Computed values

At the HSE12 level, Nb6CN5 in P-31m shows an electronic DOS in a window of about ±0.4 eV centered on the Fermi energy of 0.217 states/eV per atom.
At the r2SCAN meta-GGA level, orthorhombic Zr3Co4Ge4 in Immm, orthorhombic (biaxially strained by -1.6% in the (001) plane) shows an electronic DOS in a window of about ±0.4 eV centered on the Fermi energy of 0.648 states/eV per atom, an E(ε) − E(0) of 8.493 meV atom⁻¹ and an average of the two in-plane principal stresses (tension taken as positive) of -6.041 GPa.
According to MS-B86bl, trigonal In5AlN3P3 in P3m1, trigonal has an electronic DOS in a window of about ±0.4 eV centered on the Fermi energy of 0.060 states/eV per atom.
According to r2SCAN meta-GGA, rhombohedral SnSi13 in R3m, rhombohedral (at the lattice parameters of GeSi13) has an electronic DOS in a window of about ±0.4 eV centered on the Fermi energy of 0.068 states/eV per atom.